DFT results

## polar o-phase (Pca21) Hf0.5Zr0.5O2 (001) film with 6 layers of metal ions and vacuum on both sides, 1 OH⁻ attached to the positive polar surface and 1 H⁺ to the negative one per 53 Å², 1×2 in-plane supercell, polar c axis, Hf planes alternating with Zr planes
LDA on r2SCAN+rVV10 geometries results
remark: not checked against measurements; includes the effect of the field from its faces' net charge
surface excess energy per unit area relative to the parent crystal and gaseous H2O at 0 K, averaged over both sides: 1.629 J m-2
total energy referenced to the bulk monoclinic (P21/c) crystal and isolated H2O molecules at T = 0 K: 491.9 meV per cation